Simulation summary

Q: What does PBEsol ΔSCF on r2SCAN+rVV10 geometries give for a surface Hf atom (bonded to 5 O, and to F of the adsorbate; 1.0 Å below the adsorbate-free surface's top heavy atom) beside reacted NF3 (split into NO (with O from the slab, with no bond to the surface) and 3 × F (on Hf)) on bare monoclinic HfO2(-111) (coverage 0.76 per nm²) (remark: its lab check passed, but had no case like this; its calibration, in a metal, may not carry over; other products may be lower; less sure for a transition metal in a compound)?
A: The Hf 4f7/2 binding energy (referenced to the vacuum level of the adsorbate-free surface, calibrated to one measured line) is 21.74 eV.